First-principles data

At the HSE06 level, Cs2Se5 (P212121, #19) shows a calculated VBM–CBM gap of 1.72 eV. According to r2SCAN+U, quasi-harmonic to first order, hexagonal FeInO3 has a coefficient of linear thermal expansion (CLTE) in the c direction at 300 K from r2SCAN with a Hubbard U correction of 4.7 ppm/K. At the derived from HSE06, and from the Bethe-Salpeter equation (on r2SCAN's bands, from G0W0's gap), with any spin-orbit correction level, HgAsO3 (P-31m, #162) shows an E_opt (lowest bright exciton, with any SOC correction) of 3.42 eV. At the r2SCAN level, Sc6OsBi2 (P-62m, #189) shows a magnetic moment of 0.00 Bohr magnetons per atom. According to HSE06, Sn3(PO4)F3 (R3, #146) has a magnetic moment of 0.00 Bohr magnetons per atom. At the r2SCAN level, chalcopyrite BeSnAs2 shows a density of 5.17 g/cm³, a formation energy with respect to competing phases of -73 meV/atom and an E_coh of 3.43 eV per atom. According to r2SCAN, the (0001) surface of Mg13Ir3 (R-3c) has an E_surf of 1.03 J/m². According to r2SCAN, Be2SnSiSb4 (I-4, #82) has an a-axis lattice thermal conductivity at 300 K (r2SCAN, phonon BTE) of 27.02 W/mK, a b-axis lattice thermal conductivity at 300 K from the Boltzmann transport equation with r2SCAN of 27.02 W/mK, a r2SCAN BTE lattice thermal conductivity along c at 300 K of 22.92 W/mK, a κ-weighted median phonon MFP (r2SCAN, BTE, 300 K) of 395.0 nm, a lattice contribution to the thermal conductivity at 300 K (directional average, single isotope per element, r2SCAN + BTE) of 26.77 W/mK and a r2SCAN BTE 4ph share of heat-carrying phonon scattering at T = 300 K of 7.9 %. At the strained cells' levels (r2SCAN, without spin-orbit coupling) level, Ga4SnSb2Te (I-42m, #121) shows a deformation potential constant E_1 for electrons of 8.0 eV. At the r2SCAN level, CuPdS2 (Pmna, #53) shows a bulk elastic modulus of 95 GPa. According to r2SCAN+rVV10, the (100) surface of Al(SO4)F (P-1) has an E_surf of 0.76 J/m². According to r2SCAN, NaTaN2 (I-42d, #122) has a density of 6.17 g/cm³, a formation energy with respect to competing phases of 33 meV/atom and an E_coh of 5.74 eV per atom. At the an independent-particle absorption spectrum (r2SCAN, shifted to HSE06's gap) level, Sr3TiO5 (I4/mcm, #140) shows a sub-direct-gap refractive index n(589 nm) of 1.93, a calculated optical absorption edge minus bandgap of 0.31 eV, a Δn at 589 nm of 0.041 and a refractive index at a wavelength of 589 nm of 1.927. According to HSEsol, of the electrons alone, at long wavelengths, CdZn2Te3 (Imm2) has an optical birefringence of 0.010 and an optical refractive index of 2.720. According to derived from AMSET without the carriers' screening of phonons (r2SCAN's bands fitted to HSE06's, with spin-orbit coupling), and from the phonons' Boltzmann equation (r2SCAN), La3Au3Sb4 (I-43d, #220) has a peak n-type ZT at 600 K with the lattice thermal conductivity scaled from 300 K of 1.50. According to r2SCAN+rVV10, the Ba2BiInS5(110) surface (Cmc21, #36) has an E_surf of 0.74 J/m².